Simulation summary

| Crystal | System | Method | Remark | Result |
|---|---|---|---|---|
| COOH adsorbed on Rh(111) precovered with 1.9 (EtCp) per nm² | 1.57 nm² cell | r2SCAN+rVV10//rev-vdW-DF2 | the same calculation in rev-vdW-DF2 missed its lab check on clean surfaces; the slab's lower magnetic state isn't used | formation energy (against H2O(g), CH4(g) and H2(g)) 1.17 eV |
| cyclo[C(CH3)(SiH2)CHCHCHCH] on Si-terminated ZrSi2(021) (c < a < b) | - | rev-vdW-DF2 | this method missed its lab check | formation energy (against CH4(g), SiH4(g) and H2(g)) 4.95 eV |
| Ir(100) with adsorbed CF3CO | - | rev-vdW-DF2 | this method missed its lab check | formation energy (against H2O(g), CH4(g), HF(g) and H2(g)) 3.15 eV |
| adsorbed SiCl3 on Si-terminated Mo3Si(110) carrying 14.8 pre-adsorbed F per nm² | simulation cell of 1.35 nm² in the surface plane | rev-vdW-DF2 | this method missed its lab check on clean surfaces; the surface itself rearranges; the layer rearranges into a higher form than its reference, and a lower one may exist; the layer has a lower arrangement that the search missed; may include a further rebuilding of the surface | formation energy (against HCl(g), SiH4(g) and H2(g)) -2.50 eV; change in adsorption energy from the clean surface (positive if weaker) 1.23 eV |
| Al(CH3CH(CH2)CH3)Cp adsorbed on Al-terminated D023-ZrAl3(110) | - | rev-vdW-DF2 | this method missed its lab check; some starts fell apart, so it may be short-lived | formation energy (against Al(s), CH4(g) and H2(g)) 7.05 eV |
| interstitial O in the SiO2/Si(111) interface region | 0.9 Å into the Si from interface 1, bonded to 2 Si at charge 0, Fermi level at the VBM of Si, against O2 molecules | r²SCAN | one site in one model; the defect moves or rebonds away from this site; not checked against measurements | formation energy (charge 0) -3.38 eV |
| CH3C(O)CHC(CH2)O adsorbed on Al/Cu-terminated θ-CuAl2(101) | - | optB88-vdW//rev-vdW-DF2 | the same calculation in rev-vdW-DF2 missed its lab check | formation energy (against CH4(g), H2O(g) and H2(g)) 3.48 eV |
| BH2 on the (321) surface of molybdenum precovered with 16.2 boron atoms per nm² | simulation cell of 1.11 nm² in the surface plane | optB88-vdW//rev-vdW-DF2 | the same calculation in rev-vdW-DF2 missed its lab check on clean surfaces; the search may have missed a lower arrangement of the layer | formation energy (against BH3(g) and H2(g)) -1.95 eV; change in adsorption energy from the clean surface (positive if weaker) 0.58 eV |